Ge4SeS3 [P-1], Er on Ge's site, an ordered alloy, on the 2i site with 3 S neighbours at a mean 2.44 Å / DD-RSH-CAM / distance from the Er atom to its nearest neighbour, S (charge +1) 2.71 Å / displacement of the Er atom from the lattice site (charge +1) 0.44 Å